With PET-OMat-S (machine-learned potential), we obtain for Cr₂FeAl [No. 47] ((001) plane strained biaxially by +1.2%) a lowest zone-center optical phonon frequency (negative if imaginary) of 142.2 cm-1.

Calculations on Cu₂ZnBr₄ [No. 111] (external pressure of 4.5 GPa) with HISS yield a lowest zone-center optical phonon frequency (negative if imaginary) of 45.25 cm-1.

With HSE06, we obtain for Pd₅Cu [No. 123] a lowest zone-center optical phonon frequency (negative if imaginary) of 63.38 cm-1.

With r2SCAN, we obtain for GaAl₃As₂P₂ [No. 156] a lowest zone-center optical phonon frequency (negative if imaginary) of 58.80 cm-1.

With HSE06+D3(BJ), we obtain for In3GaSe3S [Cm] (+1.5% uniaxial strain along [001], other dimensions held) a lowest zone-center optical phonon frequency (negative if imaginary) of 45.27 cm-1.

With PBEsol, we obtain for MgCd₂SbClI₂ [No. 6] a lowest zone-center optical phonon frequency (negative if imaginary) of 23.26 cm-1.

With PBEsol, we obtain for NbMo [No. 12] a lowest zone-center optical phonon frequency (negative if imaginary) of 186.1 cm-1, an electron-phonon coupling parameter of 0.327 and a 300 K electron mean free path of 13.04 nm.

With r2SCAN, we obtain for Be₂ScWS₃O₃ [No. 1] a lowest zone-center optical phonon frequency (negative if imaginary) of 100.4 cm-1.

Calculations on iodine monobromide [No. 14] with MACE-MPA-0+D3(BJ) (machine-learned potential) yield a lowest zone-center optical phonon frequency (negative if imaginary) of 15.89 cm-1.

Calculations on Ba2ZrTiN4 [P4mm] (+2.4% biaxial strain in the (001) plane) with PBEsol yield a lowest zone-center optical phonon frequency (negative if imaginary) of 76.25 cm-1.

Calculations on SnPb₃F₄Br₄ [No. 8] (under uniaxial strain of +0.8% in the [010] direction) with rVV10 yield a lowest zone-center optical phonon frequency (negative if imaginary) of 32.65 cm-1.

With HISS, we obtain for Rb₂CsKAg₄S₄ [No. 12] ((100) plane strained biaxially by +2%) a lowest zone-center optical phonon frequency (negative if imaginary) of 45.76 cm-1.

With PBEsol, we obtain for Hf₃Si₂ [No. 127] (+1% biaxial strain in (001), no Poisson relaxation) a lowest zone-center optical phonon frequency (negative if imaginary) of 95.94 cm-1.

With r2SCAN, we obtain for zinc orthovanadate [No. 2] a lowest zone-center optical phonon frequency (negative if imaginary) of 61.88 cm-1.

Calculations on Sc₄Nb₃Se [No. 65] with HSE06 yield a lowest zone-center optical phonon frequency (negative if imaginary) of -81.71 cm-1.

With MACE-MPA-0 (machine-learned potential), we obtain for europium oxychloride [No. 166] a lowest zone-center optical phonon frequency (negative if imaginary) of 69.44 cm-1.

Calculations on YTeBr [No. 59] ((001) plane strained biaxially by +2%) with HSE06+D3 yield a lowest zone-center optical phonon frequency (negative if imaginary) of 49.53 cm-1.

Calculations on PdAuIn2 [P-3m1] with PBEsol yield a lowest zone-center optical phonon frequency (negative if imaginary) of 93.65 cm-1.

With r2SCAN, we obtain for Ni₂AuGa [No. 123] ((001) plane strained biaxially by -1.2%) a lowest zone-center optical phonon frequency (negative if imaginary) of 94.88 cm-1.

With HSE06, we obtain for Pb2CuAuO4 [P4/mmm] (on the lattice of Ba2CuAuO4) a lowest zone-center optical phonon frequency (negative if imaginary) of -115.4 cm-1.

With GAM, we obtain for Cr₃N [No. 182] a lowest zone-center optical phonon frequency (negative if imaginary) of 161.1 cm-1.

With PET-OMat-S (machine-learned potential), we obtain for HgAl₄Sb₄S [No. 160] a lowest zone-center optical phonon frequency (negative if imaginary) of 22.09 cm-1.

Calculations on In₄N₂PAs [No. 121] with r2SCAN (remark: metallic, and in good metals electrons carry most of the heat; the lattice part leaves out scattering by electrons, so may be too high) yield a lowest zone-center optical phonon frequency (negative if imaginary) of 80.75 cm-1, a Tr(κ_L)/3 at 300 K of 18.92 W/m-K, a lattice thermal conductivity κ_⊥ (normal to c) at 300 K of 20.70 W/m-K, a κ_L,c(300 K) of 15.37 W/m-K and a directionally averaged lattice thermal conductivity at 300 K without isotope scattering of 18.96 W/m-K.

Calculations on ZrSiC₂ [No. 156] with AM05 yield a lowest zone-center optical phonon frequency (negative if imaginary) of 166.3 cm-1.

Calculations on Zr₃PdPt₂Zn₃In₃ [No. 44] (external pressure of 5 GPa) with PET-OMAD-S (machine-learned potential) yield a lowest zone-center optical phonon frequency (negative if imaginary) of 17.49 cm-1.

Calculations on NiPtCl₆ [No. 148] with HSE06 yield a lowest zone-center optical phonon frequency (negative if imaginary) of 113.1 cm-1.

Calculations on W5TaAl2 [P-4m2] with PET-OMAD-S (machine-learned potential) yield a lowest zone-center optical phonon frequency (negative if imaginary) of 103.7 cm-1.

Calculations on Ti₃Sn [No. 221] ((001) plane strained biaxially by -0.8%) with PBEsol yield a lowest zone-center optical phonon frequency (negative if imaginary) of 157.6 cm-1.

Calculations on Sr2CuIrIn4 [Amm2] with PBEsol yield a lowest zone-center optical phonon frequency (negative if imaginary) of 69.82 cm-1.

With PBEsol, we obtain for MoWTi₂Si₄ [No. 25] a lowest zone-center optical phonon frequency (negative if imaginary) of 58.83 cm-1.

Calculations on Cd₃In₂GaBi₃S₃ [No. 8] with MACE-MPA-0 (machine-learned potential) yield a lowest zone-center optical phonon frequency (negative if imaginary) of 37.42 cm-1.

With MACE-MPA-0 (machine-learned potential), we obtain for MgZr₂C [No. 194] a lowest zone-center optical phonon frequency (negative if imaginary) of 31.82 cm-1.